optB88-vdW gives SnNi3N (Pm-3m, No. 221) ((111) plane strained biaxially by +3%) a volume of 12.4 Å³/atom. PET-OMat-S (machine-learned potential) predicts that Sc3CuGaAl2Ge2 (Amm2) has a volume of 17.4 Å³/atom. HSE06+D3(BJ) predicts that WTaS3Te (P3m1, No. 156) (+3% [1-100] uniaxial strain) has a calculated band gap of 0.00 eV. DFT-PBEsol predicts that InAl (C2/m) has a density of 5.555 g/cm³, a mean distance to the nearest neighbour of 3.064 Å, a lattice constant a of 5.225 Å, a lattice constant b of 3.203 Å, a lattice constant c of 5.270 Å and a β of the conventional cell of 106.0 °. TM predicts that Ra2NaO6I (Fm-3m, No. 225) has a formation energy of -1.99 eV/atom. CAM-B3LYP gives LiInO2 (R-3m) a volume of 10.9 Å³/atom. HLE17 gives CoB (Pnma, No. 62) a density of states within about 0.2 eV of the Fermi level of 0.202 states/eV per atom. DFT-PBEsol predicts that Ni2Pt3Ba (P6/mmm, No. 191) has a volume of 17.0 Å³/atom.